Simulation summary

At the RPBE//rev-vdW-DF2 level, splitting of chemisorbed CH<sub>3</sub>CH<sub>2</sub>CH<sub>2</sub>CH into adsorbed CH<sub>3</sub>CH<sub>2</sub>CH<sub>2</sub>C and a hydrogen adatom on Al-terminated Al<sub>3</sub>Ti(110) shows an E<sub>a</sub> from the adsorbed reactant of 0.62 eV.
At the optB88-vdW//rev-vdW-DF2 level, the reaction TiI4* → TiI3* + I* on Al-terminated γ-TiAl(110) (remark: the same calculation in rev-vdW-DF2 missed its lab check; an adsorbed state has a lower form, perhaps behind a barrier; DFT didn't follow the whole path) shows an E<sub>a</sub> from the adsorbed reactant of 0.17 eV.